DFT results

| crystal | space group | case | method | remark | result | measured |
|---|---|---|---|---|---|---|
| ordered In0.75Ga0.25N | #121 | - | PET-OMat-S+D3(BJ) (machine-learned potential) | - | mean atomic volume 14.6 Å³ per atom | - |
| PuGa | #139 | - | r²SCAN | doubtful: it relaxed to a cell whose proportions differ from the given one's by over 8% | mean atomic volume 22.0 Å³ per atom | - |
| vanadium disilicide | #225 | - | r2SCAN+SOC | - | D(E) averaged from about 0.2 eV below to about 0.2 eV above EF 0.772 states/eV per atom; largest on-site spin moment 2.027 μB; magnitude of the largest atomic orbital magnetic moment 0.023 μB; E − E(P6422) 680.7 meV atom⁻¹ | - |
| YNiAl4Si2 | #166 | - | GGA-PBEsol | - | lowest q = 0 optical phonon frequency ν_opt (minus sign if imaginary) 98.93 1/cm | - |
| VMoB2 | Cc | - | r2SCAN+rVV10 | doubtful: it includes the strain energy of another functional's geometry | ΔE vs. Amm2 order 16.12 meV atom⁻¹ | - |
| C6Cl4S4 | P21/c | -1.2% uniaxial strain along [001] | SevenNet-l3i5+D3(BJ) (machine-learned potential) | doubtful: it relaxed to a cell whose proportions differ from the given one's by over 8% | mean atomic volume 19.4 Å³ per atom | - |
| Cu3CdO4 | R-3m | - | r²SCAN | - | D(E) averaged from about 0.4 eV below to about 0.4 eV above EF 0.684 states/eV per atom | - |
| MnFe2Co4Pt2 | #156 | +1% biaxial strain in the (0001) plane | GGA-PBEsol | - | cell parameter a 2.643 Å; unit-cell edge length c 18.18 Å; theoretical density 11.97 g/cm3; ⟨dNN⟩ 2.472 Å; shortest Fe–neighbor distance in the first coordination shell 2.415 Å; d_max from Fe to its first coordination shell 2.652 Å | - |
| UHg2 | #191 | - | HISS | - | net spin moment 1.12 μ_B/atom | - |
| Co2Cu2NiAl5 | #2 | - | HSEsol | - | D(E) averaged from about 0.4 eV below to about 0.4 eV above EF 0.326 states/eV per atom | - |
| CrSn3 | #139 | - | r2SCAN+rVV10 | - | net spin moment 1.05 μ_B/atom | - |
| C5H4N2O3S2 | #2 | - | rVV10 | - | lowest q = 0 optical phonon frequency ν_opt (minus sign if imaginary) 62.15 1/cm | - |
| La2NiZnO6 | #148 | - | HSE06 | - | theoretical band gap 2.04 eV | - |
| Y4Hf3Si3O18 | Cm | - | GW (G0W0 from r2SCAN) | - | theoretical band gap 5.81 eV | - |
| PtAg2CuIn2 | #156 | - | GGA-PBEsol | - | mean atomic volume 16.9 Å³ per atom | - |
| 8H-carborundum | - | -0.8% biaxial strain in the (11-20) plane | r²SCAN | - | theoretical band gap 2.05 eV | unstrained SiC (8H, P63mc): band gap 2.86 eV (indirect, exciton gap) |
| MgZn2S2Se | #107 | - | PET-OMAD-S (machine-learned potential) | - | lowest q = 0 optical phonon frequency ν_opt (minus sign if imaginary) 36.23 1/cm | - |
| TiSnNbS6 | #163 | - | PBEsol+DMFT | - | largest screened d-shell local moment in the paramagnetic phase 0.131 μB; largest instantaneous d-shell magnetic moment 1.646 μB; m*/m_band 1.097 | - |
| Ag3In4Sn | P4mm | on the lattice of Ni3In4Sn | WC | doubtful | D(E) averaged from about 0.2 eV below to about 0.2 eV above EF 0.326 states/eV per atom | - |
| C6Cl2N2S4 | #14 | +2.4% biaxial strain in the (001) plane, other dimensions held | HLE16 | - | theoretical band gap 1.18 eV | - |
| CoPd | #62 | - | HSEsol | - | mean atomic volume 13.5 Å³ per atom | - |
| CaIn2Bi | #123 | - | RPA@r2SCAN | - | E_f -0.39 eV per atom | - |
| Pt2IrNiSi4 | #6 | - | MACE-MPA-0 (machine-learned potential) | - | mean atomic volume 14.3 Å³ per atom | - |
| ScPd2Sb | Fm-3m | - | r²SCAN | - | mean atomic volume 17.7 Å³ per atom | - |